{"compound": "In3Ga4P7", "space_group": "R3m", "system": "-3% biaxial strain in the (0001) plane", "method": "PET-OMat-S (machine-learned potential)", "volume [Å³/atom]": 22.2}
{"compound": "orthorhombic Ti3Ru2Al3 intermetallic", "space_group": "Pmm2, No. 25", "system": "-1.6% [100] uniaxial strain", "method": "PBE", "volume [Å³/atom]": 15.0}
{"compound": "tetragonal Hf2TiSiO8", "space_group": "I-4m2, No. 119", "method": "PET-OMat-S (machine-learned potential)", "volume [Å³/atom]": 11.7}
{"compound": "orthorhombic ordered AlP0.75Sb0.25", "space_group": "Amm2, No. 38", "method": "GFN1-xTB (tight binding)", "volume [Å³/atom]": 22.1}